Simulation summary

* Nb2Ni3 intermetallic (P4/nmm): MGGAC density of states within about 0.4 eV of the Fermi level 0.619 states/eV per atom
* BaSrZn4Bi4 intermetallic (P4/mmm), 1/1 SL: HSE06 density of states within about 0.4 eV of the Fermi level 0.232 states/eV per atom
* SrZnIn2Pb intermetallic (I4mm): GAM density of states within about 0.4 eV of the Fermi level 0.437 states/eV per atom
* Al2Ca2GePd2Si (Pm), 1/1 SL: vdW-DF3-opt1 density of states within about 0.4 eV of the Fermi level 0.452 states/eV per atom
* AgAuIn2 intermetallic (P21/c), 2/2 SL: LDA density of states within about 0.4 eV of the Fermi level 0.330 states/eV per atom
* Zr3Ta3Al2 intermetallic (R32): WC density of states within about 0.4 eV of the Fermi level 1.210 states/eV per atom
* Hf4RuRh3 intermetallic (Amm2): HSE06 density of states within about 0.4 eV of the Fermi level 0.317 states/eV per atom
* tantalum niobium silicide (TaNb2Si2) (P4/mbm): TM density of states within about 0.4 eV of the Fermi level 0.548 states/eV per atom
* ytterbium nickel arsenide (YbNi2As2) (I4/mmm): PBEsol (remark: doubtful: the average over energy may be far from the value at the Fermi level itself, and can even change the other way) density of states within about 0.4 eV of the Fermi level 2.161 states/eV per atom
* Mo2Fe3Co2Ni3 intermetallic (Pc), 2/2 SL: r2SCAN (remark: doubtful: it relaxed to a cell whose proportions differ from the given one's by over 8%) density of states within about 0.4 eV of the Fermi level 0.724 states/eV per atom, spin polarisation near the Fermi level -37.35 %, largest spin moment on one atom 2.874 μB
* strontium iron cobalt phosphide (SrFeCoP2) (I-4m2): HSE03 density of states within about 0.4 eV of the Fermi level 0.289 states/eV per atom
* NiPtZn6 intermetallic (P4/nmm), 2/2 SL: AM05 density of states within about 0.4 eV of the Fermi level 0.267 states/eV per atom
* molybdenum tungsten silicide (Mo3W3Si2) (R-3), 2/2 SL: PBEsol density of states within about 0.4 eV of the Fermi level 0.454 states/eV per atom, shear modulus (Hill average) 144.7 GPa, Young's modulus (Hill average) 370.7 GPa, Poisson's ratio (Hill average) 0.281, longitudinal speed of sound in a polycrystal 6.090 km/s, transverse speed of sound in a polycrystal 3.364 km/s
* titanium tantalum vanadium germanide (TiTaV2Ge2) (P4mm): LDA density of states within about 0.4 eV of the Fermi level 0.539 states/eV per atom
* A15 AlMo3: PBEsol density of states within about 0.4 eV of the Fermi level 0.431 states/eV per atom
* Ta3Zn intermetallic (Pm-3n): WC density of states within about 0.4 eV of the Fermi level 1.233 states/eV per atom